DD-PBE0 gives an O vacancy in amorphous In-Ge oxide (In:Ge = 5:1) (remark: a learned potential made the glass; not checked against measurements) a σ_sites of the minimum single-hop vacancy hopping barrier, q = +2 of 0.32 eV. HSE06 gives two H at a single O vacancy site in amorphous Ga Zn oxide with Ga and Zn in the atomic ratio 1:5 (remark: a learned potential made the glass; not checked against measurements) a site-to-site standard deviation of the lowest single-hop barrier from two metal-bound H atoms to one metal-bound H and a hydroxyl group in charge state 0 of 0.49 eV and a scatter across sites (one standard deviation) of the lowest single-hop barrier to association of two cation-bound H atoms into H2 in charge state 0 of 0.33 eV. HISS predicts that interstitial O in amorphous InGaZnO4 (cooled at 270 K/ps) (remark: a learned potential made the glass; not checked against measurements; it may sooner change its charge at most sites; a lower hop is often missed) has a standard deviation over sites of the lowest single-hop barrier (charge 0, the O-O bond passes to another pair of O) of 0.28 eV. HSE06 (relaxed in HSE06) gives F at an interstitial site in amorphous In-Ga-Zn oxide (In:Ga:Zn = 1:1:4 at. ratio) (remark: a learned potential made the glass; not checked against measurements; a lower hop is often missed; one hop doesn't show how mobile it is) a site-to-site σ of the lowest single-hop barrier, F moving in charge state -1 of 0.33 eV. HISS gives interstitial O in amorphous Ga-Zn oxide (Ga:Zn = 5:1) (remark: a learned potential made the glass; not checked against measurements; a lower hop is often missed) a standard deviation over sites of the lowest single-hop barrier (charge -2, the spare oxide ion moves on) of 0.42 eV. r2SCAN predicts that O at an interstitial site in amorphous In-Ga-Zn oxide (In:Ga:Zn = 1:3:2 at. ratio) (remark: a learned potential made the glass; not checked against measurements; it may sooner change its charge at most sites; a lower hop is often missed) has a standard deviation over sites of the lowest single-hop barrier (charge 0, the O-O bond passes to another pair of O) of 0.23 eV. r2SCAN predicts that H_O in a-InMgO (In:Mg = 5:1) (remark: a learned potential made the glass; not checked against measurements) has a site-to-site standard deviation of the minimum single-hop barrier from metal-bound H to a hydroxyl, q = +1 of 0.16 eV. HSE06 predicts that interstitial O in amorphous In-Ga-Zn oxide (In:Ga:Zn = 5:1:6) (remark: a learned potential made the glass; not checked against measurements; it may sooner change its charge at some sites; a lower hop is often missed) has a standard deviation over sites of the lowest single-hop barrier (charge -2, the spare oxide ion moves on) of 0.34 eV. HSE06 (relaxed in HSE06) predicts that O at an interstitial site in amorphous In-Ga-Zn oxide (In:Ga:Zn = 2:1:3 at. ratio) (remark: a learned potential made the glass; not checked against measurements; it may sooner change its charge at most sites; a lower hop is often missed) has a standard deviation over sites of the lowest single-hop barrier (charge 0, the O-O bond passes to another pair of O) of 0.18 eV. HSE06 predicts that a substitutional fluorine impurity (F_O) in amorphous In-Ga-Zn-O of composition In:Ga:Zn = 3:2:1 (remark: a learned potential made the glass; not checked against measurements; a lower hop is often missed; one hop doesn't show how mobile it is) has a site-to-site σ of the lowest single-hop barrier, F moving in charge state +1 of 0.51 eV. DD-PBE0 predicts that a substitutional fluorine impurity (F_O) in amorphous In-Ga-Zn-O of composition In:Ga:Zn = 1:1:2 (remark: a learned potential made the glass; not checked against measurements; a lower hop is often missed; one hop doesn't show how mobile it is; the sites that gave a value needn't be typical) has a site-to-site σ of the lowest single-hop barrier, F moving in charge state +1 of 0.45 eV. HSE06 (relaxed in HSE06) predicts that H at V_O in a-InGaSnZnO (In:Ga:Sn:Zn = 2:1:1:2 at.) (remark: a learned potential made the glass; not checked against measurements) has a site-to-site standard deviation of the lowest H hopping barrier, metal-to-metal hops, q = +1 of 0.60 eV. r2SCAN gives interstitial H in amorphous In-Sc oxide (In:Sc = 5:1) (remark: a learned potential made the glass; not checked against measurements; in r2SCAN it would probably ionise first at some sites) a site-to-site standard deviation of the lowest H hopping barrier, metal-to-metal hops, q = -1 of 0.36 eV. DD-PBE0 predicts that two H at a single O vacancy site in amorphous In Ga oxide with In and Ga in the atomic ratio 1:5 (remark: a learned potential made the glass; not checked against measurements) has a site-to-site standard deviation of the lowest single-hop barrier from two metal-bound H atoms to one metal-bound H and a hydroxyl group in charge state 0 of 0.30 eV. HSE06 predicts that interstitial O in amorphous In2O3 (remark: a learned potential made the glass; not checked against measurements; it may sooner change its charge at most sites; a lower hop is often missed) has a standard deviation over sites of the lowest single-hop barrier (charge -2, the spare oxide ion moves on) of 0.45 eV and a standard deviation over sites of the lowest single-hop barrier (charge 0, the O-O bond passes to another pair of O) of 0.18 eV. HSE06 predicts that O at an interstitial site in a-Ga2O3 (remark: a learned potential made the glass; not checked against measurements; it may sooner change its charge at most sites; a lower hop is often missed) has a standard deviation over sites of the lowest single-hop barrier (charge 0, the O-O bond passes to another pair of O) of 0.24 eV. HISS gives an O vacancy holding one H in amorphous Sn-Zn oxide (Sn:Zn = 1:1) (remark: a learned potential made the glass; not checked against measurements; in r2SCAN it would probably ionise first at some sites) a site-to-site standard deviation of the minimum single-hop barrier from metal-bound H to a hydroxyl, q = +1 of 0.39 eV. DD-PBE0 predicts that O_i in a-In-Ga-O (In:Ga = 3:1) (remark: a learned potential made the glass; not checked against measurements; it may sooner change its charge at most sites; a lower hop is often missed) has a standard deviation over sites of the lowest single-hop barrier (charge 0, the O-O bond passes to another pair of O) of 0.15 eV. DD-PBE0 predicts that oxygen vacancy in amorphous In–Si–Zn–O (In:Si:Zn = 3:1:2) (remark: a learned potential made the glass; not checked against measurements) has a σ_sites of the minimum single-hop vacancy hopping barrier, q = +2 of 0.38 eV. HSE06 (relaxed in HSE06) predicts that H_i in a-In-Sn-O (In:Sn = 1:1) (remark: a learned potential made the glass; not checked against measurements; in r2SCAN it would probably ionise first at some sites; a larger cell would probably lower r2SCAN's barrier at some sites) has a site-to-site standard deviation of the lowest H hopping barrier, metal-to-metal hops, q = -1 of 0.33 eV. HSE06 (relaxed in HSE06) gives two H at a single O vacancy site in amorphous In Ga oxide with In and Ga in the atomic ratio 1:1 (remark: a learned potential made the glass; not checked against measurements) a site-to-site standard deviation of the lowest H hopping barrier, metal-to-metal hops, q = 0 of 0.50 eV and a site-to-site standard deviation of the lowest single-hop barrier from two metal-bound H atoms to one metal-bound H and a hydroxyl group in charge state 0 of 0.10 eV. HISS predicts that O at an interstitial site in amorphous In-Ga-Zn oxide (In:Ga:Zn = 1:4:1 at. ratio) (remark: a learned potential made the glass; not checked against measurements; it may sooner change its charge at some sites; a lower hop is often missed) has a standard deviation over sites of the lowest single-hop barrier (charge -2, the spare oxide ion moves on) of 0.40 eV.